We ran PET-OMat-S (machine-learned potential) on TiRh [Pm-3m, no. 221] (lattice fixed to that of FeRh) (remark: without LO-TO splitting) and found that its top optical phonon is 252 cm⁻¹.

We ran MACE-MPA-0 (machine-learned potential) on Pb2OS [R-3m, no. 166] (remark: without LO-TO splitting) and found that its top optical phonon is 265 cm⁻¹.

We ran PET-OMAD-S (machine-learned potential) on SnGe5N8 [Pm, no. 6] (remark: without LO-TO splitting) and found that its top optical phonon is 901 cm⁻¹.

When YOs4P12 [Im-3, no. 204] is calculated with MACE-MPA-0 (machine-learned potential) (remark: without LO-TO splitting), the top optical phonon is 430 cm⁻¹.